Calculated properties

Ti substituting for Si at the coincidence interface of C54 TiSi2(001) with bcc Ta(110), one antisite atom per 1.18 nm², matched at 6:15 surface cells, rotated by 10.7°, Ta strained by 1.6% and 0.2%, with a the shortest axis and c the longest; RPBE (remark: not checked against measurements; an idealized interface, with no sites tried inside the Ta); ΔE_seg for the lowest-energy segregation site, bulk TiSi2 substitutional reference (negative = attractive): -1.84 eV
substitution of Si by Ti at the coherent interface formed by C54 TiSi2(001) and the O-terminated (0001) surface of α-quartz SiO2, substituting on the most compressed Si site, one antisite atom per 0.59 nm², matched at 1:1 surface cells, rotated by 0.1°, SiO2 strained by -2.9% and -3.4%, with a the shortest axis and c the longest; r2SCAN meta-GGA (remark: not checked against measurements; an idealized interface, with no sites tried inside the SiO2; the antisite atom relaxes over 1 Å off that site); E_seg relative to a substitutional site in bulk TiSi2 (negative if bound): -2.28 eV
Cl substituting for Ti at the metastable form of the coincidence interface of C54 TiSi2(001) with N-terminated TiN(111), substituting for Ti 2.3 Å from the interface plane, one solute atom per 1.38 nm², matched at 7:19 surface cells, rotated by 4.2°, TiN strained by -3.1% and -3.6%, with a the shortest axis and c the longest; r2SCAN meta-GGA (remark: not checked against measurements; an idealized interface, with no sites tried inside the TiN; the clean interface may be only metastable; the solute relaxes over 1 Å off that site); E_seg relative to a substitutional site in bulk TiSi2 (negative if bound): -2.64 eV
As substituting for Si at the coincidence interface of C54 TiSi2(001) with Si-terminated 3C-SiC(111), one solute atom per 0.59 nm², matched at 3:7 surface cells, rotated by 10.7°, SiC strained by 1.6% and 1%, with a the shortest axis and c the longest; r2SCAN meta-GGA (remark: not checked against measurements; an idealized interface, with no sites tried inside the SiC); ΔE_seg for the lowest-energy segregation site, bulk TiSi2 substitutional reference (negative = attractive): -0.10 eV